DFT results

InHg2TlCl4 in P1 | DFT-r2SCAN | r2SCAN band gap before spin-orbit correction 1.48 eV